DFT results

amorphous InGaZnO4, O atom (bonded to 3 In; 3.21 Å from the defect) at an O vacancy holding one H (charge -1; as H on metal; the missing O was bonded to 1 In and 3 Ga; nearest metals Ga at 2.0 Å, Ga at 2.2 Å, Ga at 2.5 Å, In at 2.5 Å and In at 2.9 Å) by r²SCAN (remark: not checked against measurements; a learned potential made the glass; metals trap two of the electrons, and in HSE06 such forms are almost never as stable as charge +1; without the cell's charged background, about 0.2 eV higher per unit of positive charge; with the core hole its sign may differ) → initial-state O 1s binding-energy shift (relative to its element's mean in the defect-free film) -0.32 eV, initial-state O 1s binding-energy shift (relative to the same atom without the defect) 0.24 eV
amorphous In-Ga-Zn oxide (In:Ga:Zn = 3:1:1), O atom (bonded to 2 In and 1 Zn; 2.73 Å from the defect) at an O vacancy holding one H (charge +1; as H on metal; the missing O was bonded to 2 In and 2 Zn; nearest metals Zn at 2.0 Å, In at 2.1 Å, In at 2.4 Å, Zn at 2.6 Å and Zn at 3.1 Å) by r²SCAN (remark: not checked against measurements; a learned potential made the glass; without the cell's charged background, about 0.2 eV higher per unit of positive charge; with the core hole its sign may differ) → initial-state O 1s binding-energy shift (relative to its element's mean in the defect-free film) -0.43 eV, initial-state O 1s binding-energy shift (relative to the same atom without the defect) 0.10 eV
amorphous In-Ga-O with In:Ga = 1:5, O atom (bonded to 3 Ga; 3.73 Å from the defect) at an O vacancy holding one H (charge -1; as H on metal; the missing O was bonded to 3 Ga; nearest metals Ga at 1.6 Å, In at 1.8 Å, Ga at 2.1 Å, Ga at 3.1 Å and Ga at 3.4 Å) by r²SCAN (remark: not checked against measurements; a learned potential made the glass; metals trap two of the electrons, and in HSE06 such forms are almost never as stable as charge +1; without the cell's charged background, about 0.2 eV higher per unit of positive charge; with the core hole its sign may differ) → initial-state O 1s binding-energy shift (relative to its element's mean in the defect-free film) 0.82 eV, initial-state O 1s binding-energy shift (relative to the same atom without the defect) 0.17 eV
amorphous indium gallium zinc oxide with an atomic ratio of In:Ga:Zn = 3:1:2, O atom (neighbours Ga at 1.87 Å (which has 4 O), Zn at 1.98 Å (4 O), Zn at 1.99 Å (4 O), In at 2.54 Å (4 O); 3.35 Å from the defect) at an O vacancy (charge 0; the missing O was bonded to 2 In and 1 Ga; nearest metals Ga at 1.5 Å, In at 1.8 Å, In at 2.5 Å, Ga at 3.4 Å and Zn at 3.5 Å) by r²SCAN (remark: not checked against measurements; a learned potential made the glass; with the core hole its sign may differ) → initial-state O 1s binding-energy shift (relative to its element's mean in the defect-free film) 0.53 eV, initial-state O 1s binding-energy shift (relative to the same atom without the defect) -0.43 eV